Simulation summary

* Lu substituting for Al at the 180° domain wall on (21-30) in wurtzite AlN, array of kinks spaced 2.5 cells apart on an IDB*, wall moves as the kinks move, defect of charge 0, wall area 82 Å²/defect: LDA on r²SCAN+rVV10 geometries (remark: not checked against measurements) binding energy of the defect to the domain wall, positive for attraction 0.047 eV, magnitude of the defect energy difference between the two domains 0.000 eV
* Mg in place of Ti at the head-to-tail 90° domain wall on (101) in tetragonal PbTiO3, charge -2, defect at (0.5, 0.5, 0.5) of the non-polar parent's cell, one defect per 89 Å² of wall: PBEsol on r²SCAN+rVV10 geometries (remark: not checked against measurements; the periodic cell distorts the wall's potential step; uncorrected for its images' field, which can attract the wall) binding energy of the defect to the domain wall, positive for attraction 0.132 eV, magnitude of the defect energy difference between the two domains 0.002 eV
* amorphous Al2O3 with 7.2 F per nm², etch step HBr(g) → Br (on 1 Al) + H (on 1 O) (HBr splitting its H-Br bond, starting over Al and O), 1.11 nm² cell: HSE06-D3(BJ)//r²SCAN+rVV10 (remark: not checked against measurements; a lower path may exist; a surface atom is also pulled from its site; one patch of a glass that a learned potential made; the surface is metastable, as it has a lower form) energy barrier from the adsorbed reactants to the transition state 0.42 eV, barrier height relative to the separated reactants -0.26 eV
* bimolecular gas-phase exchange InF3 + Si2H6 → InHF2 + SiH3SiH2F: ωB97X-D3(BJ) ΔrS(298 K, 1 bar) 19.5 J/(mol K), zero-point energy correction to the reaction enthalpy -0.6 kJ mol⁻¹
* a-Ta2O5 with an OH site density of 4.7 sites/nm², reaction O-H* + MoOCl4 → O-MoOCl3* + HCl, surface cell area 1.27 nm², p = 10 Pa: transition-state theory on ωB97M-V//r²SCAN+rVV10 (remark: not checked against measurements; one patch of a glass that a learned potential made; other bonds change too; the slab has a lower form) kB T² d ln k_des/dT for the gaseous product at 250 °C 0.35 eV, base-10 logarithm of the product desorption rate constant in s⁻¹ at 250 °C 11.6
* gas-phase dissociative ionization e⁻ + GeMe2I → GeMe2 + I⁺ + 2 e⁻: B2GP-PLYP-D3(BJ)//ωB97X-D3(BJ) (remark: not checked against measurements; a structure keeps a stray imaginary mode) thermodynamic threshold energy at 0 K 12.24 eV
* Ruddlesden-Popper Sr3Ti2O7 with 2 Al for Ti and 1 O vacancy in 2 formula units, lowest arrangement found, stress-free, space group Cmmm, the ideal Ruddlesden-Popper cell's axes a ≤ b, single domain at 0 K and fixed strain: r²SCAN+rVV10 with PBEsol's Born charges and ε∞ (remark: this method missed its lab check) avg. static dielectric constant κ 22.0, static dielectric tensor component εaa 23.8, static permittivity εb 23.8, εc(0) 18.2
* bare Mo(110), reaction MoO2Cl2 → MoOCl2* + O* at a full inhibitor layer of trichloro(propyl)silane (bound by Si(nPr)Cl3 → SiC3H7* + 3 Cl*; 2.0 per nm²), 1.54 nm² cell: optB88-vdW//r²SCAN+rVV10 (remark: not checked against measurements; the inhibitors move aside, over an unknown barrier) ΔE, separated reactants → adsorbed products -1.38 eV
* NbRh3 in P63/mmc, #194: r²SCAN (remark: not checked against measurements) AFS (sum of spin-up and spin-down) 33.2 Å⁻², Fermi velocity averaged over the Fermi surface 5.50 ×10⁵ m/s, DOS at EF 0.588 states/(eV atom)
* a-InGaZnO (In:Ga:Zn = 1:2:1), O atom (bonded to 1 In, 1 Ga and 2 Zn; to 1 In, 1 Ga and 1 Zn without the defect; 2.83 Å from the defect) at an O vacancy holding one H (charge -1; as H on metal; the missing O was bonded to 3 In and 1 Ga; nearest metals Ga at 2.3 Å, In at 2.3 Å, In at 2.4 Å, In at 2.5 Å and Zn at 3.1 Å): r²SCAN (remark: not checked against measurements; a learned potential made the glass; it may ionize in a larger cell; metals trap two of the electrons, and in HSE06 such forms are almost never as stable as charge +1; includes a lasting rearrangement of the glass; without the cell's charged background, about 0.2 eV higher per unit of positive charge; with the core hole its sign may differ) initial-state O 1s binding energy relative to the average for oxygen in the defect-free film -0.04 eV, initial-state O 1s core-level binding energy shift relative to the same atom in the defect-free structure 0.35 eV
* InGaZnO4 in the amorphous phase, O atom (bonded to 1 In, 2 Ga and 1 Zn; 2.58 Å from the defect) at an O vacancy holding one H (charge +1; as H on metal; the missing O was bonded to 2 In and 1 Ga; nearest metals Ga at 1.8 Å, In at 2.2 Å, In at 3.0 Å, Ga at 3.7 Å and Ga at 3.7 Å): r²SCAN (remark: not checked against measurements; a learned potential made the glass; without the cell's charged background, about 0.2 eV higher per unit of positive charge; with the core hole its sign may differ) initial-state O 1s binding energy relative to the average for oxygen in the defect-free film 0.71 eV, initial-state O 1s core-level binding energy shift relative to the same atom in the defect-free structure 0.16 eV
* wurtzite zinc(II) oxide, Ru_Zn center, charge +1, spin 5/2, about C3v symmetry, nucleus: O with 3 Zn at 2.02 Å and 1 Ru at 2.05 Å, 2.05 Å from the atom with the most spin, mean of 4 alike: HSE06 ¹⁷O hyperfine coupling (Axx + Ayy + Azz)/3 -16.2 MHz, oxygen-17 anisotropic hyperfine constant b, defined by A∥ = a + 2b -2.06 MHz, eQV_zz/h at the ¹⁷O nucleus -0.28 MHz, ηQ 0.37, spin density integrated over the atom's Voronoi cell 0.271 electrons, l = 0 projected spin population in the atom's PAW sphere 0.010 electrons
* a-InGaZnO (In:Ga:Zn = 5:1:3), O atom (bonded to 4 In at 2.11 to 2.27 Å), quenched structure 2, no defects: HSE06 on r²SCAN geometries (remark: such values missed their lab check; a learned potential made the glass) nuclear quadrupole coupling constant C_Q of ¹⁷O 0.85 MHz
* gaseous Y(OMe)3, name: trimethoxoyttrium: ωB97M-V//ωB97X-D3(BJ) (remark: not checked against measurements; far from the other functionals) vertical IE 9.42 eV
* deposition of iridium on Ir(111) by thermal ALD cycles of IrCl(CO)3/AlH3(N(CH3)3), doses: 10 Pa for 2 s then 100 Pa for 10 s, with 5 s purges: a mean-field microkinetic model on RPBE//rev-vdW-DF2 (worse than guessing on published processes) (remark: this model missed its lab check; the model has no sink for the precursor's carbon, so any that stays limits growth; unlimited, CVD-like growth from an endless supply of gas, off the film's composition, with solid C favoured; the co-reactant alone keeps depositing its own metal) net Ir deposition per ALD cycle at 400 °C 500 atoms/nm²
* α-quartz SiO2(0001) with 9.7 geminal silanols per nm², etch step (*O)Si(OH)3 + H2O(g) + H2O(g) → *OH + H2O(g) + Si(OH)4(g) (H2O breaking the last Si-O back bond, with a second H2O as the proton's relay; once the site has reacted with 1 H2O), 1.44 nm² cell: transition-state theory on RPBE//r²SCAN+rVV10 (remark: r2SCAN+rVV10 missed its lab check on barriers; a higher saddle may lie on the way; the products lie above the transition state) base-10 logarithm of the first-order rate constant in s⁻¹ for reaction of the adsorbed reactant at 25 °C -34.3, base-10 logarithm of the first-order rate constant in s⁻¹ for reaction of the adsorbed reactant at 250 °C -14.8, base-10 logarithm of the first-order rate constant in s⁻¹ for reaction of the adsorbed reactant at 600 °C -4.5
* SrBi3 in Pm-3m, #221, r2SCAN-relaxed structure: r²SCAN (remark: without dispersion, so weakly bound layers or chains may lie too far apart) Fermi velocity averaged over the Fermi surface 11.4 ×10⁵ m/s
* solid Y(C9H19N2)(C5Me5)2 (C9H19N2 has SMILES CCC(=NC(C)C)[N-]C(C)C), molecular crystal, space group P21/c, Z = 4 in the primitive cell: rev-vdW-DF2 (remark: this method missed its lab check on differences between like compounds; this functional's sublimation energies depend on the pseudopotentials) electronic sublimation energy (no vibrational corrections) 152.4 kJ mol⁻¹, ΔH_subl at 298 K (est., static energy less 2RT) 147.5 kJ mol⁻¹, energy cost of breaking up the lattice into free molecules without geometry relaxation 157.2 kJ mol⁻¹, energy of the gas-phase optimised molecule relative to the isolated molecule in its crystal conformation -4.8 kJ mol⁻¹
* the gas-phase reaction Pt(MeCp)Me3 + H2O → Pt(MeCp)Me2(OH) + CH4: transition-state theory on ωB97M-V//PBE0-D3(BJ) (remark: not checked against measurements; the barrier from the reactants' complex may be much higher) log10(k′/s⁻¹), with k′ the pseudo-first-order rate constant at 100 Pa co-reactant and 200 °C -18.5, log10(k′/s⁻¹), with k′ the pseudo-first-order rate constant at 100 Pa co-reactant and 300 °C -14.9, log10(k′/s⁻¹), with k′ the pseudo-first-order rate constant at 100 Pa co-reactant and 400 °C -12.3
* pristine RuAl (110) facet, surface Ru atom (bonded to H, 6 Al and 4 Ru, and to 2 C of the adsorbate; 0.2 Å above the adsorbate-free surface's top heavy atom) beside reacted ZnEt2 (split into C2H5Zn (on Ru) and C2H5 (on Ru)), adsorbate coverage of 1.00 per nm²: r²SCAN+rVV10 (remark: other products may be lower) Ru-H bond distance 1.83 Å, minimum bond distance r_min(Ru–Al) 2.57 Å, distance from Ru to its farthest bonded Al neighbor 2.75 Å, length of the shortest ruthenium–ruthenium bond 2.89 Å, longest Ru–Ru bond 3.17 Å, d_min(Ru_surf–C_ads) 2.21 Å
* β-Si3N4(0001) surface terminated with 6.0 NH2 and 6.0 NH per nm², band of the rock of NH2 bonded to two Si (one mode per cell) at the reacting site after the step N-MoCl4* + NH3 → N-MoCl3(NH2)* + HCl (earlier: MoCl5 binds at N-H and loses Cl as HCl; one surface proton had also moved), 1.5 nm² supercell: GGA-PBEsol (remark: such values missed their lab check in r2SCAN+rVV10; the product may have lower forms; less sure, as it couples to atoms that were held) ω_harm 821 cm⁻¹
* a-InGaZnO (In:Ga:Zn = 3:1:2), O atom (bonded to 3 In and 1 Zn; to 2 In and 1 Zn without the defect; 3.13 Å from the defect) at an O vacancy holding one H (charge -1; as H on metal; the missing O was bonded to 3 In and 1 Zn; nearest metals Zn at 1.7 Å, In at 2.1 Å, In at 2.4 Å, In at 2.5 Å and In at 3.5 Å): r²SCAN (remark: not checked against measurements; a learned potential made the glass; it may ionize in a larger cell; metals trap two of the electrons, and in HSE06 such forms are almost never as stable as charge +1; without the cell's charged background, about 0.2 eV higher per unit of positive charge; with the core hole its sign may differ) initial-state O 1s binding energy relative to the average for oxygen in the defect-free film -0.20 eV, initial-state O 1s core-level binding energy shift relative to the same atom in the defect-free structure -0.18 eV
* clean NiSi(010) (Pnma setting, b the shortest axis), surface Ni atom (bonded to 4 Si, and to C of the adsorbate; 0.1 Å below the adsorbate-free surface's top heavy atom) beside intact adsorbed CF, adsorbate coverage of 0.89 per nm²: RPBE ΔSCF on r²SCAN+rVV10 geometries (remark: its lab check passed, but had no case like this; the thin slab distorts; the surface is metastable, as it has a lower form; a bond of the surface opens) Ni 2p3/2 relative binding energy (substrate line set to zero) -0.66 eV
* the aqueous equilibrium [Ni(NO3)(H2O)5]⁺ ⇌ [Ni(NO3)(OH)(H2O)4] + H⁺, ligand, in any protonation state: nitrate: r²SCAN-D4/SMD//B3LYP-D4 with no outer waters and a literature proton hydration energy (remark: the same calculation in ωB97M-V/SMD missed its lab check; the method's mean absolute error on like measurements is 4.0 log units) acid dissociation exponent at 25 °C 12.3
* monolayer H-MoTe2 on a polar monolayer of α-In2Se3-type Ga2S3, 1×1 on 1×1 cells, the polar layer strained to fit: r²SCAN+rVV10 (remark: not checked against measurements) biaxial strain of the α-In2Se3-type Ga2S3 layer -1.57 %, magnitude of the electrostatic potential step across a lone α-In2Se3-type Ga2S3 layer on this lattice 1.641 V, biaxial strain of the H-MoTe2 layer 0 %
* gas-phase ion-pair formation e⁻ + MoMeF4 → MoF4⁻ + CH3⁺ + e⁻: CCSD(T)//ωB97X-D3(BJ) (remark: not checked against measurements) thermodynamic threshold energy at 0 K 9.16 eV
* NH3* on the Si-terminated hexagonal MoSi2(10-11) surface: r²SCAN+rVV10//rev-vdW-DF2 (remark: the same calculation in rev-vdW-DF2 missed its lab check on binding energies) harmonic Gibbs free energy of adsorption at 10 Pa and 200 °C 0.10 eV, harmonic Gibbs free energy of adsorption at 10 Pa and 300 °C 0.33 eV, harmonic Gibbs free energy of adsorption at 10 Pa and 400 °C 0.56 eV
* clean Ge(001)-2×1, reaction Sb2(g) → Sb2* (adsorption of a growth species), 2.56 nm² cell: RPBE//r²SCAN+rVV10 (remark: not checked against measurements) adsorption energy (negative values indicate binding) -2.29 eV
* gaseous NH2F⁺, doublet, cation of: fluoroamine: ωB97X-D3(BJ) centre-to-ligand N–H distance 1.030 Å, N–F distance 1.273 Å, θ(F–N–H) 116 degrees, H–N–H angle 129 degrees
* SiMeCl3 adsorbed on hydroxylated monoclinic HfO2(-111), with 2.3 terminal OH and 2.3 bridging OH per nm², not dissociated, surface concentration 0.76E14 cm-2: r²SCAN+rVV10 (remark: at best metastable, as a reacted form is lower in r2SCAN+rVV10) shortest adsorbate–surface Cl–Hf distance 2.69 Å, shortest adsorbate–surface Si–O distance 1.71 Å, shortest hydrogen bond donated by surface O-H groups, H···Cl distance 2.21 Å, largest Si-Cl bond length change upon adsorption 0.261 Å, largest Si-C bond length change upon adsorption 0.014 Å, largest C-H bond length change upon adsorption -0.004 Å
* an isolated pair of neutral Nb and Bi atoms, lowest electronic state found, spin-unrestricted: scalar-relativistic r²SCAN ⟨S²⟩ value at R = 0.4 Å 2.01, ⟨S²⟩ value at R = 0.45 Å 6.00, ⟨S²⟩ value at R = 0.5 Å 2.83, ⟨S²⟩ value at R = 0.6 Å 0.00, ⟨S²⟩ value at R = 0.7 Å 0.00, ⟨S²⟩ value at R = 0.8 Å 0.00
* a-InGaZnO (In:Ga:Zn = 5:1:6), Zn atom (neighbours O at 1.92, 2.00, 2.08 and 2.20 Å; H at 1.87 Å; nearest metal Zn at 2.60 Å; 1.87 Å from the defect) at an O vacancy holding one H (charge 0; as H on metal; the missing O was bonded to 2 In and 2 Zn; nearest metals Zn at 1.9 Å, Zn at 2.1 Å, In at 2.1 Å, In at 2.3 Å and In at 3.7 Å): r²SCAN (remark: not checked against measurements; a learned potential made the glass; the isotropic part lacks core polarization; this form is never the stable one in HSE06) zinc-67 isotropic hyperfine constant 21.0 MHz, ⁶⁷Zn HFC tensor principal value of least magnitude 14.6 MHz, ⁶⁷Zn HFC tensor principal value of intermediate magnitude 20.5 MHz, principal value of A(⁶⁷Zn) with the largest magnitude 27.9 MHz